Calculated properties

F7InLu2 in Cmm2, No. 35; HSE06 hybrid DFT; computed least direct gap: 5.37 eV; density: 5.84 g/cm³; energy above competing phases: 9 meV/atom
K2MnSiSe4 in I-42m; r2SCAN meta-GGA; computed least direct gap: 2.59 eV
BrI2Li6N in I4/m, No. 87; HSE06 hybrid DFT; computed least direct gap: 3.67 eV
AuK3Pb4 in Pmmn, No. 59; HSE06 hybrid DFT; computed least direct gap: 0.48 eV
CrKO2 in R3m, No. 160; r2SCAN meta-GGA; computed least direct gap: 3.02 eV
orthorhombic perovskite F3NaNi; r2SCAN+U; computed least direct gap: 5.12 eV
BCa2N5 in P2/m, No. 10; r2SCAN meta-GGA; computed least direct gap: 1.35 eV
CMgN2 in C2/m, No. 12; r2SCAN meta-GGA; computed least direct gap: 4.63 eV
HoOBr in P4/ncc; HSE06 hybrid DFT (remark: 4f levels left out); computed least direct gap: 5.77 eV
CaCO3 in P212121; HSE06 hybrid DFT; computed least direct gap: 7.09 eV; density: 2.67 g/cm³; energy above competing phases: 12 meV/atom; vs measured: CaCO3 (calcite, R-3c): density 2.71 g/cm³ (at STP)
HgScBr3 in P-3; HSE06 hybrid DFT; computed least direct gap: 0.68 eV
Na4Te2(CO3) in P-6m2; HSE06 hybrid DFT; computed least direct gap: 1.68 eV
Au3BiI6 in R3, No. 146; HSE06 hybrid DFT; computed least direct gap: 2.66 eV
PdCl2 in Immm; HSE06+D3; computed least direct gap: 2.63 eV; density: 4.24 g/cm³; energy above competing phases: 24 meV/atom; vs measured: PdCl2 (rhombic, Pnnm): density 4 g/cm³
Mg3P2 in P-3m1, No. 164; HSE06 hybrid DFT; computed least direct gap: 2.67 eV; vs measured: Mg3P2 (Ia-3): band gap 1.6 eV (approximate value)
Ba2FeO6W in I4/mmm, No. 139; r2SCAN+U; computed least direct gap: 1.66 eV
O2Ti in I4/mmm, No. 139; HSE06 hybrid DFT; computed least direct gap: 3.87 eV; vs measured: O2Ti (anatase, I41/amd): smallest direct gap 3.5 eV
CaThTe2 in P63/mmc; HSEsol; computed least direct gap: 0.43 eV; density: 7.21 g/cm³
As4GeTe7 in C2/m, No. 12; HSE06 hybrid DFT; computed least direct gap: 0.38 eV
GeI2Sb in R-3m, No. 166; HSE06 hybrid DFT; computed least direct gap: 0.37 eV
half-Heusler TiNiGe in F-43m; HSE06 hybrid DFT; computed least direct gap: 1.85 eV
Li2CeI6 in P-31m; HSE06 hybrid DFT; computed least direct gap: 1.89 eV
AlBaF6Rb in F-43m, No. 216; HSE06 hybrid DFT; computed least direct gap: 10.10 eV
AlLiS4Si in I-4, No. 82; HSE06 hybrid DFT; computed least direct gap: 4.70 eV; density: 2.11 g/cm³; energy above competing phases: 18 meV/atom